Within r²SCAN+rVV10, trigonal PdRe2O8 (P-3, No. 147) is found to have a net magnetic moment μ of 0.18 Bohr magnetons per atom.
V2Co2Pt (P4/mbm) was studied in DFT-r2SCAN, where its net magnetic moment μ equals 0.00 Bohr magnetons per atom.
cubic Cs2AgEuCl6 (Fm-3m, No. 225) was studied in r²SCAN+rVV10, where its net magnetic moment μ equals 0.60 Bohr magnetons per atom.
Within r²SCAN+U, monoclinic MnGa2O4 (C2/m, No. 12) is found to have a net magnetic moment μ of 0.00 Bohr magnetons per atom.